Task: estimate the r2SCAN ΔSCF on r2SCAN+rVV10 geometries result for a surface Ti atom (bonded to 8 Si, and to O of the adsorbate; 0.2 Å above the adsorbate-free surface's top heavy atom) beside intact adsorbed MoOCl4 on bare C54-phase TiSi2(001) (surface coverage 0.64 nm⁻²) (remark: its lab check passed, but had no case like this; the thin slab distorts; the surface is metastable, as it has a lower form; partly dissociated, with a bond stretched by over 18%; at best metastable, as a reacted form is lower).
Answer: core-level Ti 2p3/2 binding-energy shift (relative to the substrate's own line) 0.76 eV, initial-state part of the Ti 2p3/2 shift (relative to the substrate's own line) 0.89 eV and final-state (screening) part of the Ti 2p3/2 shift (relative to the substrate's own line) -0.13 eV

Q: What does PBEsol ΔSCF on r2SCAN+rVV10 geometries give for a surface Ti atom (bonded to 6 O; 1.5 Å below the adsorbate-free surface's top heavy atom) beside intact adsorbed Si(nPr)Cl3 on hydroxylated anatase TiO2(001) at a terminal OH coverage of 4.7 nm⁻² (surface coverage 0.78 nm⁻²) (remark: its lab check passed, but had no case like this; the real surface's full reconstruction is left out; less sure, as electrons probably drifted into a level that the hole pulls down; less sure for a transition metal in a compound)?
A: The core-level Ti 2p3/2 binding-energy shift (relative to the substrate's own line) is -0.16 eV.

Task: estimate the r2SCAN ΔSCF on r2SCAN+rVV10 geometries result for a surface Ti atom (bonded to 5 N, and to C of the adsorbate; 0.1 Å above the adsorbate-free surface's top heavy atom) beside the adsorbed product of the step AlMe3 → AlMe2* + Me* on clean TiN(100) slab (surface coverage 0.86 nm⁻²) (remark: its lab check passed, but had no case like this; the program warned about the relaxation's electronic state; the product may have lower forms).
Answer: core-level Ti 2p3/2 binding-energy shift (relative to the substrate's own line) 0.39 eV, initial-state part of the Ti 2p3/2 shift (relative to the substrate's own line) 0.33 eV and final-state (screening) part of the Ti 2p3/2 shift (relative to the substrate's own line) 0.06 eV